Calculated properties

formula & case & functional & remark & result \\
\hline
a rearranged form of fluorinated monoclinic HfO2(-111), with F, after replacing 2.3 O per nm² by 2 F each & 1.31 nm² cell & r2SCAN+rVV10 & a rebuilt layer, which a real surface needn't reach & initial-state mean Bader charge of the surface hafnium atoms that go on to bond 1 added F 2.79 e; final-state mean Bader charge of surface hafnium bonded to 1 added F 2.83 e; mean interatomic distance prior to modification along the retained back-bonds to F and O neighbours, for surface Hf later bound to 1 newly introduced F 2.165 Å; bond distance averaged over the intact back bonds from surface Hf carrying 1 added F to its F and O neighbors, after modification 2.190 Å \\
initially bare amorphous Al2O3, after adsorbing 9.9 HF per nm² & 1.11 nm² cell & r2SCAN+rVV10 & a rebuilt layer, which a real surface needn't reach; one patch of a glass that a learned potential made; the slab may be too thin & initial-state mean Bader charge of the surface aluminum atoms that go on to bond 1 added F 2.58 e; final-state mean Bader charge of surface aluminum bonded to 1 added F 2.60 e; mean Al–O back-bond length before modification, for back bonds that stay intact, surface Al bonded to 1 of the added F 1.810 Å; mean d(Al–O) of intact back bonds, post-modification, surface Al with 1 added F 1.852 Å \\